Simulation summary

Compound & Symmetry & Method & Result \\
\hline
triclinic Tl$_8$Sn$_8$SbP$_7$S$_{32}$ & P1, triclinic & HSEsol & computed E$_g$ (with SOC) 2.00 eV; calculated density 4.69 g/cm^3; energy above the lowest-energy combination of other phases 22 meV atom⁻¹ \\
monoclinic Sr$_8$Mn$_4$Ge$_7$SiO$_4$S$_{24}$ & Cm, monoclinic & hybrid DFT (HSE06) & computed E$_g$ (with SOC) 3.52 eV \\
tetragonal Lu$_{16}$V$_{15}$O$_{60}$(AsO$_4$) & I-4m2, tetragonal & hybrid DFT (HSE06) & computed E$_g$ (with SOC) 4.54 eV \\
triclinic LuBi$_{15}$O$_{24}$ & P1, triclinic & r2SCANh & computed E$_g$ (with SOC) 3.35 eV; calculated density 8.79 g/cm^3; energy above the lowest-energy combination of other phases 32 meV atom⁻¹ \\